First-principles data

[PBE+D3(BJ)] Bi3Te2O (space group P-3m1): lowest optical phonon at the zone centre (negative if imaginary) = 19.55 cm⁻¹